- H-terminated Si₀.₅Ge₀.₅(100)-(2×1) (one H per dimer atom), C atom (in C4H12HfO4; bonded to 3 H and O; C-O 1.46 Å) of reacted Hf(OMe)4 (inserted into a surface Ge-Si bond), 0.82 nm⁻² coverage: HSE06 ΔSCF on r2SCAN+rVV10 geometries (remark: its lab check passed, but had no case like this; one random arrangement of the alloy; other products may be lower; less sure, as electrons probably drifted into a level that the hole pulls down) C 1s core-electron binding energy (CEBE) from the adsorbate-free substrate's vacuum level on a scale anchored to one measured line 291.57 eV
- a-SiO₂ (4.1 Si-CH₃/nm²), C atom (in a molecule with no bond to the surface; bonded to 2 H, N and C; one of 4 alike) of intact adsorbed SiH2(NEt2)2, 0.69 nm⁻² coverage: HSE06 ΔSCF on r2SCAN+rVV10 geometries (remark: its lab check passed, but had no case like this; one small patch, and a learned potential made the glass) C 1s core-electron binding energy (CEBE) from the adsorbate-free substrate's vacuum level on a scale anchored to one measured line 290.05 eV
- hydroxylated monoclinic HfO₂ (-111) facet with 2.3 terminal OH and 2.3 μ-OH groups per nm², C atom (bonded to H, O and C) of intact adsorbed benzaldehyde, 0.76 nm⁻² coverage: HSE06 ΔSCF on r2SCAN+rVV10 geometries (remark: its lab check passed, but had no case like this; less sure, as electrons probably drifted into a level that the hole pulls down) C 1s core-electron binding energy (CEBE) from the adsorbate-free substrate's vacuum level on a scale anchored to one measured line 293.39 eV
- 0.25 ML O(hcp)/Ru(0001)-(2×2), C atom (bonded to 3 H and C; one of 3 alike) of intact adsorbed AlEt3, 0.99 nm⁻² coverage: PBEsol ΔSCF on r2SCAN+rVV10 geometries (remark: its lab check passed, but had no case like this) C 1s XPS peak position on a Fermi-referenced binding-energy scale calibrated with one measured line 283.83 eV